Formula & Case & Theory & Minimum B-W distance [Å] & Bader charge on the boron solute [e] & Grain boundary expansion relative to the clean boundary, measured along the boundary normal [Å] \\
\hline
B at the (310)[001] Σ5 STGB of bcc W & interstitial, 1.26 solute atoms per nm² & r²SCAN & 2.28 & -1.19 & 0.04 \\